Simulation summary

Sc4Ru3Si, slab model of the (110) surface, ≈9-Å-thick layer with the outermost Ru substituted by Ir, indices in the ordered crystal's lattice basis by PBEsol → mean distance to the nearest neighbour 2.672 Å, height between the outermost atoms 7.369 Å, distance from a replaced site to the nearest atom of the rest of the film 2.583 Å
Pt2Al3 in P-3m1, Y substituting for Pt, 1 in 12 by SCAN+rVV10 → density of states within about 0.4 eV of the Fermi level 0.204 states/eV per atom